DFT results

Compound  Space group  Case  Method  Remark  Result
Ba4TiSb4  No. 137  V_Ti  HSE06  -  trap level E_t − E_v (0/2+) 0.32 eV; trap depth E_c − E_t (0/2+) 0.76 eV; trap level E_t − E_v (2-/0) 0.77 eV; trap depth E_c − E_t (2-/0) 0.32 eV; trap level E_t − E_v (4-/2-) 0.92 eV; trap depth E_c − E_t (4-/2-) 0.17 eV
baddeleyite (ZrO2)  -  Na_i  r²SCAN with HSE06 band edges  further charges may be stable  unpaired electron number in the q = +1 state 0.00; unpaired electron number in the q = 0 state 1
Y2(CO3)3  I213  (111) surface, ending in 3 O over 3 O, 3 O and 3 C, from the bulk band edges  r²SCAN  -  ionization potential 8.12 eV
Mg2HgCdS4  No. 121  neutral V_Cd, Cd-rich  r²SCAN  -  net moment change 0.0 μ_B